Formula, Space group, System, Theory, Result
Ga2Ti, I41/amd, -, DFT (LDA), shear modulus 81 GPa; Young's modulus 201 GPa
C2GaNb3, P63/mmc, -, "r2SCAN, for its lowest face", surface energy 2.02 J/m²; work function 3.93 eV
calcium metagermanate (CaGeO3), C2/c, -, DFT-r2SCAN, "electronic permittivity 3.01; lowest optical vibration at Γ 50 cm⁻¹; highest vibration at Γ, with the longitudinal shift 915 cm⁻¹"
AlInO2, Pna21, -, evGW0 from r2SCAN, least direct gap by evGW0 2.79 eV
Ga2GeMgN4, I-42m, -, DFT-HSE06, calculated least direct gap 3.47 eV
AlN2Zr4, Cmcm, H in an interstitial position, DFT-r2SCAN, binding energy of one added H atom 0.66 eV; volume that one added H atom takes up 1.5 Å³; change of the cell's net moment with one H atom added 0.00 μB
BiScTe3, P21/m, -, DFT-HSE06, calculated least direct gap 1.38 eV; calculated band gap with spin-orbit coupling 0.27 eV
CoCu8Ho8Pb7, Fmm2, -, DFT-PBEsol, formation energy -0.3 eV per atom